1. C15 ZrCr2 in Fd-3m: HSEsol DOS near EF (about ±0.2 eV) 0.452 states/eV per atom
2. Ca2Ni3Sn in R-3m: HSE06 DOS near EF (about ±0.2 eV) 0.330 states/eV per atom
3. CsRbZnS in #216: r2SCAN lowest q = 0 optical phonon frequency ν_opt (minus sign if imaginary) 55.96 1/cm, mean clamped-ion dielectric constant 5.619, directionally averaged long-wavelength refractive index 2.370, birefringence Δn (ne − no) 0.000
4. Ba3SiSe3SO in #8: PBEsol polycrystalline transverse sound velocity 1.806 km/s, ΘD (elastic) 196.3 K
5. MgBiAsO4 in #8: r2SCAN mean clamped-ion dielectric constant 4.404, directionally averaged long-wavelength refractive index 2.099
6. ScPt2Ga in #123: r2SCAN ρ0λ within the basal plane 8.657 10⁻¹⁶ Ω m², c-axis resistivity scaling figure of merit (ρ0λ) 205.6 10⁻¹⁶ Ω m²
7. YIrGa5 in P4/mmm: r2SCAN crystallographic density Dx 8.250 g/cm^3, mean nearest-neighbor separation 2.667 Å, length of lattice vector a 4.315 Å, unit-cell edge length c 6.807 Å, average nearest-neighbor distance at the 8-coordinate Ir site 2.539 Å
8. gold monochloride in #141, -1.5% (001) biaxial strain: MACE-MPA-0 (machine-learned potential) volume 28.8 Å³ per atom